O1 Sc1 Y3 [No. 221] by HSEsol => DOS within ~0.4 eV of E_F 0.954 states/eV per atom